Computed values

We ran DFT (PBEsol) on randomly placed Ar atoms on Si sites in TiSi2 (Fddd) (6.2 per 100 lattice sites, or 9% of the Si sites) (remark: many defects may have changed form on relaxing) and found that its typical Ar–Ar nearest-neighbor distance is 2.81 Å, its typical nearest-neighbor distance from Ar to Ti is 2.53 Å, its typical nearest-neighbor distance from Ar to Si is 2.82 Å, its typical Ti–Ti nearest-neighbor distance is 3.14 Å, its typical nearest-neighbor distance from Ti to Si is 2.53 Å and its typical Si–Si nearest-neighbor distance is 2.49 Å.